Computed values

compound	space group	theory	result
CsLiH2	R3m	r²SCAN	density 3.077 g/cm³; mean distance to the nearest neighbour 2.556 Å; lattice constant a 3.657 Å; lattice constant c 19.83 Å; mean distance from the Li site to its 6 nearest neighbours 2.422 Å
MoW3	No. 223	GGA-PBEsol	resistivity at 300 K 14.5 μΩ cm